DFT results

Ba9Ge4O(110) surface (space group I4/m, no. 87), Ba termination above Ge by r2SCAN meta-GGA -> directionally averaged tensile surface stress 0.8 N/m
orthorhombic Sr2Si (space group Pnma), (101) surface, ending in SrSi over Sr by r2SCAN meta-GGA -> outward displacement of the outermost Sr atoms relative to the slab centre 0.23 Å, outward displacement of the outermost Si atoms relative to the slab centre -0.31 Å
MgZnS2(010) surface (space group Pna21, no. 33), MgZnS2 termination above MgZnS2, pattern: 1 of 2 that end so, from the bulk band edges by r2SCAN meta-GGA -> electron affinity 3.09 eV
ThPt2Ge2(112) surface (space group P4/nmm, no. 129), PtGe termination above Th2Pt2Ge2 by r2SCAN meta-GGA -> outward displacement of the outermost Ge atoms relative to the slab centre -0.01 Å, outward displacement of the outermost Pt atoms relative to the slab centre -0.40 Å
Y2Co7(0001) surface (space group R-3m, no. 166), half a layer of Co termination above Y by r2SCAN meta-GGA -> sphere-integrated magnetisation of the outermost cobalt atoms 1.92 μB, sphere-integrated magnetisation of the outermost yttrium atoms 0.30 μB
Sr2Bi2O2S3 (space group C2/m, no. 12), Sr monovacancy (VSr), in the growth regime where the defect forms most readily by r2SCAN with HSE06 band edges -> formation energy (charge +4, Fermi level at VBM) -0.26 eV, formation energy (charge +3, Fermi level at VBM) 0.68 eV, formation energy (charge -2, Fermi level at VBM) 3.72 eV
BiInO2(10-10) surface (space group P63/mmc, no. 194), BiO2 termination above 2 In by r2SCAN meta-GGA -> specific surface energy 0.72 J/m2
Mo3Se4S2 (space group P3m1, no. 156), S monovacancy (VS), Wyckoff 1b, x = 1/3, y = 2/3, z = 0.27, at the chemical potential limit most favourable to the defect by r2SCAN+rVV10 with HSE06 band edges -> E_form (EF at midgap) 1.92 eV
chalcopyrite CuGaS2 (space group I-42d), S on Ga's site by r2SCAN with HSE06 band edges -> number of unpaired electrons in the +1 charge state 0.00, number of unpaired electrons in the 0 charge state 1, number of unpaired electrons in the -1 charge state 0.00, number of unpaired electrons in the -2 charge state 1, number of unpaired electrons in the -3 charge state 0.00
Ag2In2Te3S (space group C2), (110) surface, ending in Ag over Te, from the bulk band edges by HSE06 hybrid DFT -> electron affinity 4.52 eV
SrNi(CO3)2 (space group R-3) by r2SCAN+U -> total magnetic moment per atom 0.00 Bohr magnetons per atom
Y3Ni2In3 (space group P-62m), (10-10) surface, ending in half a plane of YIn over In by r2SCAN meta-GGA -> directionally averaged tensile surface stress 1.0 N/m
c-Si, Bi substitutional adjacent to a S substitutional (BiSi–SSi) by HSE06 hybrid DFT -> pair binding energy (energy released on pairing) for Bi_{Si}^{+} + S_{Si}^{0} ⇌ (Bi_{Si}–S_{Si})^{+} 1.35 eV, pair binding energy (energy released on pairing) for Bi_{Si}^{0} + S_{Si}^{0} ⇌ (Bi_{Si}–S_{Si})^{0} 1.41 eV
wurtzite AlN (space group P63mc), Mg on Al's site next to a vacancy of Al by HSE06 hybrid DFT (remark: Mg_Al–v_Al(-4) may not be converged; Mg_Al–v_Al can rearrange into a lower defect; v_Al can rearrange into a lower defect) -> pair binding energy (energy released on pairing) for EF at the CBM -1.35 eV
Be5Te3Se2 (space group I-4m2, no. 119), Te monovacancy (VTe), 4f site at (0, 0.5, 0.64) by HSE06 hybrid DFT (remark: further charges may be stable) -> double donor level (2+/+) above Ev 1.23 eV, double donor level (2+/+) below Ec 1.42 eV, donor level (+/0) above Ev 1.32 eV, donor level (+/0) below Ec 1.34 eV, transition level (0/2-) above Ev 2.44 eV, transition level (0/2-) below Ec 0.22 eV
θ-Al2O3, substitutional Ga impurity at the Al site adjacent to an Al monovacancy (GaAl–VAl) by HSE06 hybrid DFT (remark: Ga_Al–v_Al(-3) may not be converged; v_Al(-3) may not be converged) -> pair binding energy (energy released on pairing) for Ga_{Al}^{0} + V_{Al}^{3-} ⇌ (Ga_{Al}–V_{Al})^{3-} 0.13 eV